First-principles data

Q: What does DFT-LDA give for MnFeTe₂ (space group P-3m1, #164)?
A: The average Fermi velocity is 3.010 10⁵ m/s and the maximum local spin moment is 3.392 μB.

Q: What does DFT (PBEsol) give for AuCuCl₂ (space group P4/mmm, #123) (cell parameters taken from AgCuCl₂)?
A: The average Fermi velocity is 3.172 10⁵ m/s.

Q: What does PW91 give for dyscrasite (Ag₃Sb) (space group Pmm2, #25) (under biaxial strain of +2% in the (100) plane) (remark: doubtful)?
A: The average Fermi velocity is 8.180 10⁵ m/s.

Task: estimate the LDA (VWN) result for 4H-Ag (starting from the P63/mmc structure) (remark: doubtful).
Answer: average Fermi velocity 13.51 10⁵ m/s